First-principles data

HSE gives chlorine at an interstitial site in rutile SnO2 a r_min(Cl–O), charge state q = +3 of 1.61 Å, a r_min(Cl–O), charge state q = +1 of 1.84 Å and a r_min(Cl–O), charge state q = -1 of 2.45 Å.
DD-RSH-CAM gives chlorine at an interstitial site in rhombohedral BaTiO3 (remark: this charge state isn't settled) a r_min(Cl–O), charge state q = +5 of 1.63 Å.
DD-RSH-CAM gives chlorine at an interstitial site in paratellurite (TeO2) a r_min(Cl–O), charge state q = +1 of 1.64 Å and a r_min(Cl–O), charge state q = -1 of 2.57 Å.
DD-RSH-CAM gives chlorine at an interstitial site in ferroelectric LiNbO3 (R3c, rhombohedral) (remark: the guest may have taken a host atom's site; this charge state isn't settled) a r_min(Cl–O), charge state q = +5 of 1.47 Å, a r_min(Cl–O), charge state q = +3 of 1.57 Å and a r_min(Cl–O), charge state q = +1 of 1.65 Å.
r²SCAN predicts that chlorine at an interstitial site in α-Al2O3 (R-3c, rhombohedral) (remark: this charge state isn't settled) has a r_min(Cl–O), charge state q = +5 of 1.51 Å.
r²SCAN predicts that chlorine at an interstitial site in MgAl2O4 spinel (Fd-3m, cubic) (remark: this charge state isn't settled) has a r_min(Cl–O), charge state q = +3 of 1.60 Å.